Computed values

GaAs, doped with 10^16.87 cm⁻³ Mg, grown at 930 °C with anion share 0 and 10^−2 bar of hydrogen, annealed at 500 °C by VASP (PBEsol) (remark: in holes, at the solubility limit) => log10 of the doping limit per cm³ 19.62
Ca3Si4 [Immm, No. 71] by r2SCAN => net moment 0.00 μB/atom
NpRh2Si2 [I4/mmm] by r2SCAN => density 9.97 g/cm³, energy above competing phases -105 meV/atom, cohesive energy 5.96 eV/atom, states at Fermi level 0.59 per eV per atom
Ti2Rh [I4/mmm], (103) surface by PBE => surface energy 2.03 J/m2
C_B(0,0) C_B(0,1) C_B(1,1) C_B(1,2) C_N(0,0) C_N(0,1) C_N(1,1) C_N(1,2) defect complex in hBN at strain ε = (+1.8%, +0.2%) by r2SCAN Berry phase and orbital centroids => Stark dipole 4.32 D
InSbO4 [P21/c, No. 14] by HSE06 => theoretical band gap 2.81 eV
Na2PtO2 [Immm, No. 71] by r2SCAN => net moment 0.00 μB/atom
double perovskite Na2LiAlH6 by r2SCAN => density 1.47 g/cm³, energy above competing phases -10 meV/atom, cohesive energy 2.44 eV/atom; vs experiment: density 1.405 g/cm³
Heusler Ni2ZrGa [Fm-3m] by r2SCAN => density 8.30 g/cm³, cohesive energy 5.00 eV/atom, states at Fermi level 0.80 per eV per atom
Li2Zn3S4 [P-4m2] by r2SCAN => net moment 0.00 μB/atom
Au3VTe4 [P-43m, No. 215], compare: mixture by BEEF-vdW => formation energy in BEEF-vdW -0.135 eV per atom, spread of the formation energy over BEEF-vdW's ensemble 0.099 eV per atom, spread of the energy above the mixture of its competing phases 55 meV per atom, share of the ensemble in which it lies below the mixture of its competing phases 31 %
CsCl-type LaTl [Pm-3m, No. 221] by PBE => density 8.95 g/cm³, energy above competing phases -36 meV/atom, cohesive energy 3.54 eV/atom, states at Fermi level 0.87 per eV per atom